Simulation summary

crystalline Si(001) with a nitrided SiO2 overlayer, regular Si-Si bond with added H (charge -1; 1.2 Å into the Si from the interface; nearest its centre are H at 0.5 Å, Si at 2.0 Å and O at 2.5 Å) in a stack by PBEsol on HSE06 geometries (remark: atoms' shifts narrowly missed their lab check; one small model of the interface; atoms move off their sites) => initial-state Si 2p binding-energy shift caused by the defect (mean over 2 atoms 4.7 Å from the defect's centre) -0.51 eV, initial-state O 1s binding-energy shift caused by the defect (one atom 4.8 Å from the defect's centre) -0.25 eV, initial-state Si 2p binding-energy shift caused by the defect (one atom 5.3 Å from the defect's centre) -0.50 eV, initial-state Si 2p binding-energy shift caused by the defect (one atom 5.6 Å from the defect's centre) -0.42 eV